First-principles data

ScAl(BO₃)₂ (space group R3̄), element: O by r2SCAN-L => change of ¹⁷O's mean shielding with volume -1.13 ppm per %, largest span of ¹⁷O's shielding 193 ppm